DFT results

- monoclinic CsSbF4 (C2), O-for-F substitution (1-fold site), site fraction 1/16: SCAN+rVV10 (remark: doubtful: it includes the strain energy of another functional's geometry) substitutional energy 2.44 eV
- tetragonal Pb3Sn2SSe4(100) (I4/mmm), thickness t = 4.2 Å: LDA (remark: doubtful: it includes the strain energy of another functional's geometry) surface formation energy 0.34 J/m2
- In4Bi (C2/m): PBEsol+D3(BJ) (remark: doubtful: it includes the strain energy of another functional's geometry) E_form 0.02 eV/atom
- B1 ZrC, Nb-for-Zr substitution, site fraction 1/16: r2SCAN+SOC mean density of states in a window of roughly ±0.4 eV centred on E_F 0.150 states/eV per atom
- monoclinic Ga2V2O7 (C2/m): MGGAC conduction-band effective mass 0.95 m0
- orthorhombic TiCuAl (Imma): PBEsol+DMFT largest local d moment surviving at long times in the paramagnet 0.542 μB, highest instantaneous on-site magnetic moment of the d electrons 1.723 μB
- rhombohedral CaLa2CoO6 (R-3), neutral F interstitial, 30-atom host supercell: r2SCAN greatest distance moved by any host atom 2.087 angstrom
- trigonal CrMoCN(11-20) (P-3m1), thickness t = 4.1 Å: PBEsol+DMFT largest local d moment surviving at long times in the paramagnet 0.637 μB, highest instantaneous on-site magnetic moment of the d electrons 2.062 μB, quasiparticle mass renormalization 1.487
- monoclinic HgC4N2H4Br2(100) (C2/m), thickness t = 17.9 Å: LDA electron affinity χ 4.20 eV
- tetragonal Ta5AlSi2 (I4/mcm), neutral H interstitial, 32-atom host supercell: r2SCAN+rVV10 mean density of states in a window of roughly ±0.4 eV centred on E_F 0.257 states/eV per atom
- cubic GaMg3 (Pm-3m): AM05 mean density of states in a window of roughly ±0.4 eV centred on E_F 0.415 states/eV per atom
- CeZn2Al2 (I4/mmm): PBEsol spin polarisation of the electronic states near the Fermi level 77.49 %, maximum site-projected spin moment 0.597 μB
- cubic Ni4SnGeS8 (F-43m): OFR2 mean density of states in a window of roughly ±0.4 eV centred on E_F 0.731 states/eV per atom
- triclinic Hf5Nb4C6 (P1): PET-OMAD-S (machine-learned potential) E_form -0.75 eV/atom
- trigonal RbIrPoO6 (P312): PBEsol maximum site-projected spin moment 0.869 μB
- monoclinic HfTa4VC4 (P2/m), neutral missing C atom (next to 2 Hf, 3 Ta and 1 V), 30-atom cell, μ_i = μ_i(pure element): LDA (remark: doubtful: it includes the strain energy of another functional's geometry) energy of formation 2.51 eV
- tetragonal Tl2MnBr4Cl2 (I4/mmm): r2SCAN (remark: doubtful: the cell and its end members may not have kept one structure) mixing energy relative to Tl2MnBr6 and Tl2MnCl6 in the Fm-3m structure 0.037 meV/atom
- rhombohedral CrB2 (R-3m): MACE-MPA-0 (machine-learned potential) E_form -0.40 eV/atom [experiment: CrB2 (hexagonal, P6/mmm): formation enthalpy -129.8 kJ/mol, or -0.4484 eV/atom]
- orthorhombic Sr2MgSb2(110) (Cmc21), thickness t = 9.2 Å: r2SCAN+rVV10 (remark: doubtful: it includes the strain energy of another functional's geometry) surface formation energy 0.93 J/m2
- monoclinic HfS3 (P21/m): r2SCAN+SOC calculated max. energy gap near E_F 1.462 eV, calculated gap between the highest occupied and lowest unoccupied levels 1.462 eV [experiment: optical gap 1.95 eV (ZrSe3 type, diffuse reflectance spectroscopy)]
- monoclinic Ti2Cr2C3(001) (C2/m), thickness t = 14.4 Å: r2SCAN (remark: doubtful) average nearest-neighbor distance 1.991 angstrom, slab thickness between the outermost nuclei 13.05 angstrom
- cubic Ba2Au(110) (Fd-3m), thickness t = 11.6 Å: HSE06 (remark: doubtful: it includes the strain energy of another functional's geometry) surface formation energy 0.40 J/m2
- trigonal CdGa2HfO6(11-20) (P-3m1), thickness t = 5.1 Å: HISS calculated smallest valence-to-conduction band gap at the same k-point 4.481 eV
- Y2O2BrI (P4mm), neutral I-on-Br antisite, 48-atom cell: revM11 calculated max. energy gap near E_F 9.090 eV, calculated gap between the highest occupied and lowest unoccupied levels 9.090 eV